First-principles data

Within optB88-vdW//r2SCAN+rVV10, H2 adsorbed on methylated amorphous SiO2 (a model of SiOCH), with 2.8 Si-CH3 and 1.4 OH per nm², carrying the product of O-H* + Mo(MeCp)(CO)2(NO) → O-Mo(CO)2(NO)* + MeCpH (in-plane cell area 1.45 nm²) (remark: not checked against measurements; one patch of a glass that a learned potential made; the slab may have a lower form) is found to have a ΔE_ads for the molecularly adsorbed state (negative = stable) of 0.00 eV.

The reaction [C4H10O3P]H* + Ru(EtCp)2 → [C4H10O3P]Ru(EtCp)* + EtCpH (Ru(EtCp)2 = bis(ethylcyclopentadienyl)ruthenium) at a full inhibitor layer of butylphosphonic acid (bound by BuPO3H2 + OH* → PC4H10O3* + H2O; 3.8 per nm²) on non-crystalline RuO2 skin on Ru(0001) carrying 3.8 OH groups per nm² (native oxide of ruthenium, modelled) (in-plane cell area 1.57 nm²) was studied in optB88-vdW//r2SCAN+rVV10 (remark: not checked against measurements; a spectator ligand has slipped on or left its metal; its electronic state is in doubt; one patch of a glass that a learned potential made), where its adsorbed-product state energy with respect to the isolated reactants equals 1.35 eV.

Within transition-state theory on r2SCAN+rVV10, tetrakis(tert-butoxo)hafnium adsorbed on TiN(111), with a full layer of NH in the places of the next N (1.47 nm² cell, gas at 10 Pa) (remark: not checked against measurements) is found to have a log10(equilibrium coverage) of the molecularly adsorbed species at 250 °C, as a fraction of sites and with reactions neglected of -6.6.

The reaction Ru(EtCp)* + H2 → RuH* + EtCpH on hydroxylated monoclinic ZrO2(-111), with 4.5 bridging OH per nm², carrying the product of O-H* + Ru(EtCp)(dmpd) → O-Ru(EtCp)* + Hdmpd (in-plane cell area 1.33 nm²) was studied in HSE06-D3(BJ)//r2SCAN+rVV10 (remark: not checked against measurements; a barrierless path may exist; from a constrained structure, not a true saddle), where its TS energy relative to separated reactants equals 0.09 eV.

The reaction [C6H6N]* + ZnEt2 → Et* + [C6H6N]ZnEt (ZnEt2 = diethylzinc) at a full inhibitor layer of aniline (bound by aniline + OH* → C6H6N* + H2O; 4.5 per nm²) on amorphous Al2O3 with 7.2 OH per nm² (1.11 nm² cell, gas at 10 Pa) was studied in transition-state theory on HSE06-D3(BJ)//r2SCAN+rVV10 (remark: not checked against measurements; a higher saddle may lie on the way; one patch of a glass that a learned potential made; the slab has a lower form; with estimated vibrations), where its log10 of the rate constant from the adsorbed state in s⁻¹ at 250 °C equals -13.0.

Within transition-state theory on rev-vdW-DF2//r2SCAN+rVV10, the reaction N-H* + HfCl4 → N-HfCl3* + HCl at a full inhibitor layer of butanethiol (bound by BuSH + NH2* → C4H9S* + NH3; 3.8 per nm²), less one molecule per cell, on aminated monoclinic HfO2(001) with 3.8 × 10¹⁴ cm⁻² bridging NH2 and 3.8 × 10¹⁴ cm⁻² bridging OH (surface cell area 1.06 nm², p = 10 Pa) (remark: not checked against measurements; an unconfirmed saddle; the slab has a lower form; with estimated vibrations) is found to have a log10 of the rate constant from the adsorbed state in s⁻¹ at 250 °C of -7.1.

Within r2SCAN+rVV10, the reaction Ru(EtCp)2 → C14H17Ru* + H* (by C-H scission, and then H2O leaves to the gas; Ru(EtCp)2 = bis(ethylcyclopentadienyl)ruthenium) at a full inhibitor layer of (dimethylamino)trimethylsilane (bound by SiMe3(NMe2) + H* → SiC3H9* + C2H7N; 2.7 per nm²) on amorphous MoO3 surface bearing 4.1 OH groups per square nanometer, a model of the native oxide on Mo metal (in-plane cell area 1.46 nm²) (remark: not checked against measurements; one patch of a glass that a learned potential made) is found to have an adsorbed-product state energy with respect to the isolated reactants of -0.15 eV.

Within rev-vdW-DF2//r2SCAN+rVV10, MoO2Cl2 adsorbed on a full inhibitor layer of (dimethylamino)trimethylsilane (bound by SiMe3(NMe2) → SiC5H14N* + ½ H2; 2.0 per nm²) on bare Rh(111) (0.99 nm² cell) (remark: not checked against measurements; its electronic state is in doubt; r2SCAN+rVV10's magnetism here may be an artefact) is found to have a ΔE_ads for the molecularly adsorbed state (negative = stable) of -1.66 eV.

Within ωB97M-V//r2SCAN+rVV10, the reaction O-H* + HfCp(NMe2)3 → O-Hf(NMe2)3* + CpH (HfCp(NMe2)3 = (cyclopentadienyl)tris(dimethylamido)hafnium) on OH-terminated hexagonal La2O3(0001) at a coverage of 10.0 OH nm⁻² (in-plane cell area 1.20 nm²) (remark: r2SCAN+rVV10 missed its lab check on barriers; a lower path may exist; other bonds change too; the slab has a lower form; the surface has many forms, and lower ones may exist) is found to have a TS energy relative to separated reactants of -0.72 eV.

Within transition-state theory on optB88-vdW//r2SCAN+rVV10, the reaction Ru(tmm)(CO)3 → C7H5O3Ru* + H* (by C-H scission, on the surface's metal atoms; Ru(tmm)(CO)3 = tricarbonyl(trimethylenemethane)ruthenium) on 0.50 ML O/Mo(110) in the (2×1) phase (3-fold hollow sites) (surface cell area 1.12 nm², p = 10 Pa) (remark: r2SCAN+rVV10 missed its lab check on sticking probabilities; a lower, reacted state exists; the saddle may be that of another motion) is found to have an Arrhenius activation energy of the reaction from the adsorbed state at 250 °C of 0.81 eV, a log10 of the rate constant from the adsorbed state in s⁻¹ at 250 °C of 6.4, a log10 of the backward rate constant (s⁻¹) at 250 °C of 4.0 and a log10 of the reaction probability per surface collision at 250 °C of -6.1.

Within r2SCAN+rVV10, the reaction Hf(OiPr)4 → Hf(OiPr)3* + OiPr* (Hf(OiPr)4 = tetraisopropoxohafnium) on Co(0001) (clean surface) (in-plane cell area 1.47 nm²) is found to have a d_TS(Hf–O) of the bond cleaved in the reaction of 3.12 Å and a lower bound on the imaginary frequency along the reaction coordinate at the transition state of 74 cm⁻¹.

The reaction Hf(NEtMe)4 → HfC9H24N3* + C3H8N* (Hf(NEtMe)4 = tetrakis(ethylmethylamido)hafnium) on NiSi(010) without adsorbates, in the Pnma convention that takes b as the shortest axis (surface cell area 2.26 nm², p = 10 Pa) was studied in transition-state theory on r2SCAN+rVV10 (remark: this method missed its lab check on sticking probabilities; the slab has a lower form), where its log10 of the net rate per site in s⁻¹ at 150 °C, for this reaction in the absence of competing ones equals 4.1, its log10 of the net rate per site in s⁻¹ at 250 °C, for this reaction in the absence of competing ones equals 4.0, its log10 of the net rate per site in s⁻¹ at 350 °C, for this reaction in the absence of competing ones equals 3.9 and its log10 of the net rate per site in s⁻¹ at 450 °C, for this reaction in the absence of competing ones equals 3.6.

The reaction Mo(PhEt)2 → Mo(PhEt)* + PhEt* (Mo(PhEt)2 = bis(ethylbenzene)molybdenum) on Cu(111) (clean surface) (surface cell area 1.48 nm², p = 10 Pa) was studied in transition-state theory on rev-vdW-DF2//r2SCAN+rVV10 (remark: this method missed its lab check on sticking probabilities; a structure isn't fully relaxed; the path was followed in a higher electronic state; the saddle covers only part of the step), where its log10 of the backward rate constant (s⁻¹) at 250 °C equals -0.4.

Within optB88-vdW//r2SCAN+rVV10, the reaction Ru(C6H6)(chd·H)* + H2 → Ru(chd·H)(H2)* + C6H6 (with the co-reactant's H-H bond parted) on amorphous WO3 with 4.1 OH per nm² (a model of tungsten's native oxide), carrying the product of O-H* + Ru(C6H6)(chd) → O-Ru(C6H6)(chd·H)* (in-plane cell area 1.46 nm²) (remark: not checked against measurements; a higher saddle may lie on the way; a lower path may exist; an unconfirmed saddle; one patch of a glass that a learned potential made) is found to have a ΔE‡ (from the adsorbed state) of 0.35 eV and a TS energy relative to separated reactants of 0.23 eV.

Within rev-vdW-DF2//r2SCAN+rVV10, the reaction Ru(EtCp)2 → C14H17Ru* + H* (by C-H scission; Ru(EtCp)2 = bis(ethylcyclopentadienyl)ruthenium) at a full inhibitor layer of butanethiol (bound by BuSH → C4H9S* + H*; 2.5 per nm²), less one molecule per cell, on TiC (100), bare (in-plane cell area 1.21 nm²) (remark: not checked against measurements) is found to have an adsorbed-product state energy with respect to the isolated reactants of 0.06 eV.

(tert-butyl)phosphine adsorbed on Si0.5Ge0.5(100)-(2×1) with the dangling bond of each dimer atom saturated by one Cl (in-plane cell area 1.22 nm²) was studied in optB88-vdW//r2SCAN+rVV10 (remark: not checked against measurements; a lower, reacted state exists; one random arrangement of the alloy), where its ΔE_ads for the molecularly adsorbed state (negative = stable) equals -0.44 eV.

Within transition-state theory on ωB97M-V//r2SCAN+rVV10, the reaction Mo(cht)(CO)2* + H2 → Mo(cht)(CO)2(H2) (which leaves the surface) on amorphous Ta2O5 with 4.7 OH/nm² after Mo(cht)(CO)3 → Mo(cht)(CO)2* + CO (surface cell area 1.27 nm², p = 10 Pa) (remark: not checked against measurements; one patch of a glass that a learned potential made; the slab has a lower form) is found to have a log10 of the net rate per site in s⁻¹ at 150 °C, for this reaction in the absence of competing ones of -6.9, a log10 of the net rate per site in s⁻¹ at 250 °C, for this reaction in the absence of competing ones of -4.0, a log10 of the net rate per site in s⁻¹ at 350 °C, for this reaction in the absence of competing ones of -2.5 and a log10 of the net rate per site in s⁻¹ at 450 °C, for this reaction in the absence of competing ones of -1.5.

Within transition-state theory on r2SCAN+rVV10, the reaction MoO2Cl2 → MoO2Cl* + Cl* at a full inhibitor layer of 3-hexyne (bound by hexyne + H* → C6H11*; 2.8 per nm²) on wurtzite-structure (B4) CoO(0001) with 5.7 bridging OH per nm², standing in for the native oxide of cobalt (surface cell area 1.40 nm², p = 10 Pa) (remark: not checked against measurements; from a constrained structure, not a true saddle; the top may be a constrained point on the way into the layer; with estimated vibrations) is found to have a log10 of the pre-exponential factor for the reaction from the adsorbed state in s⁻¹ at 400 °C of 12.0 and a log10 of the rate constant from the adsorbed state in s⁻¹ at 400 °C of 2.5.

The reaction N-H* + Mn(iPr-amd)2 → N-Mn(iPr-amd)* + HiPr-amd (Mn(iPr-amd)2 = bis(N,N'-diisopropylacetamidinato)manganese) on amorphous Si3N4 with 4.3 NH2 and 4.3 NH per nm² (2.33 nm² cell) was studied in r2SCAN+rVV10 (remark: one patch of a glass that a learned potential made; the slab has a lower form), where its q_Bader of the reacting H atom at the transition state equals 0.51 e and its q_Bader of the reacting Mn atom at the transition state equals 1.43 e.

Within r2SCAN+rVV10, MoO2Cl2 adsorbed on a full inhibitor layer of aniline (bound by aniline → C6H6N* + ½ H2; 3.3 per nm²) on Ru(10-10) (clean surface) (in-plane cell area 0.92 nm²) (remark: r2SCAN+rVV10's magnetism here may be an artefact; the inhibitors move aside, over an unknown barrier) is found to have a nearest-neighbour distance from the molecule's O to surface Ru of 1.98 Å, a nearest-neighbour distance from the molecule's Mo to surface Ru of 2.67 Å, a shortest molybdenum–nitrogen distance, from the molecule to an inhibitor of 2.04 Å, a Mo height of the precursor above the pristine layer's top heavy atom of -2.9 Å and a Bader net charge of the adsorbate of -1.22 e.

Within transition-state theory on rev-vdW-DF2//r2SCAN+rVV10, the reaction Hf(NEtMe)4 → Hf(NEtMe)3* + NEtMe* (Hf(NEtMe)4 = tetrakis(ethylmethylamido)hafnium) on non-crystalline InGaZnO4 with 6.9 surface OH groups per square nanometer (surface cell area 2.33 nm², p = 10 Pa) (remark: this method missed its lab check on sticking probabilities; a higher saddle may lie on the way; a lower path may exist; includes a rearrangement of the surface; one patch of a glass that a learned potential made; the adsorbed molecule has a nearly broken bond; the slab has a lower form; with estimated vibrations) is found to have a log10 of the rate constant from the adsorbed state in s⁻¹ at 250 °C of 0.8.

Within transition-state theory on optB88-vdW//r2SCAN+rVV10, the reaction Ru(C6H6)(chd) → C12H13Ru* + H* (by C-H scission, on the surface's metal atoms; Ru(C6H6)(chd) = (benzene)(1,3-cyclohexadiene)ruthenium) on bare cubic TaN(100), distorted (1.54 nm² cell, gas at 10 Pa) (remark: r2SCAN+rVV10 missed its lab check on sticking probabilities; a higher saddle may lie on the way; a lower path may exist; a structure isn't fully relaxed; assumes that the H is carried off; crowded by its periodic images; its electronic state is in doubt; the adsorbed molecule has a nearly broken bond; the ideal slab's distortion is peculiar to this cell) is found to have a log10 of the net rate per site in s⁻¹ at 150 °C, for this reaction in the absence of competing ones of -1.8, a log10 of the net rate per site in s⁻¹ at 250 °C, for this reaction in the absence of competing ones of 1.4, a log10 of the net rate per site in s⁻¹ at 350 °C, for this reaction in the absence of competing ones of 3.5 and a log10 of the net rate per site in s⁻¹ at 450 °C, for this reaction in the absence of competing ones of 4.1.

Tetrakis(ethylmethylamido)hafnium adsorbed on SiC (4H polytype, (0001) surface, one H bound to each top Si) (in-plane cell area 1.56 nm²) was studied in transition-state theory on rev-vdW-DF2//r2SCAN+rVV10 (remark: not checked against measurements; on the hexagonally stacked one of this polytype's two terraces), where its log10 of the molecular desorption rate constant in s⁻¹ at 150 °C equals 12.7.

The reaction RuO4 → RuO3* + O* on 0.50 ML O/W(110) in the (2×1) phase (3-fold hollow sites) (in-plane cell area 1.13 nm²) was studied in rev-vdW-DF2//r2SCAN+rVV10 (remark: not checked against measurements; other bonds change too), where its adsorbed-product state energy with respect to the isolated reactants equals -6.44 eV.